DFT results

r²SCAN gives the (001) surface of PdTe2 (Pa-3) (10.2 Å film) a work function of 4.65 eV.
PBE predicts that the (100) surface of IrNiGe2 (Pmn2_1) (3.6 Å thick film) has a work function of 4.65 eV.
PW91 gives the (0001) surface of HfZr3 (P6_3/mmc) (10.2 Å thick film) a work function of 4.29 eV.
r²SCAN gives the (100) surface of VReSi4 (C2/m) (15.3 Å thick film) a work function of 4.56 eV.